Simulation summary

compound, space group, system, theory, result
TaSn2LaO6, R-3, -, DFT (r2SCAN), me* 0.50 m₀
CrAg3Te4, P-43m, on the lattice of CrAg3Se4, DFT-PBEsol, calculated bandgap energy 0.0 eV
RhSrBa2Se6, Fm-3m, -, DFT-PBEsol, average volume per atom 29 Å^3/atom
Mn2BaGe2, I4/mmm, -, MVS, magnetic moment per atom 1.4 μ_B/atom
CdSn4Se2Te3, R3m, -, DFT (r2SCAN), a-axis lattice constant 4.372 angstrom; lattice parameter c 53.50 angstrom; crystal density 6.344 g cm⁻³; avg. NN distance rNN 3.012 angstrom
WIn6O12, R-3, +1.8% shear strain between [1-100] and [0001], DFT (r2SCAN), harmonic mean of the directional hole effective masses 2.960 m₀; elastic strain energy 1.015 meV/atom; shear stress 1.461 GPa
YZn2Al, P63/mmc, -, hybrid DFT (HSE06), calculated bandgap energy 0.0 eV
ordered Nb0.75Ta0.25Ru, P4/mmm, -, DFT-PBEsol, bulk modulus 249 GPa
Cu7Ni3, Cm, -, PET-OMat-S (machine-learned potential), average volume per atom 11 Å^3/atom
Ga5In2, R-3m, -, DFT-PBEsol, average volume per atom 21 Å^3/atom
RhPtMg4, Cmmm, -, RPA@r²SCAN, formation enthalpy -0.5 eV atom⁻¹
Li7Cu, Fmmm, on the lattice of Au7Cu, hybrid DFT (HSE06), mean density of states in a window of roughly ±0.2 eV centred on EF 0.389 states/eV per atom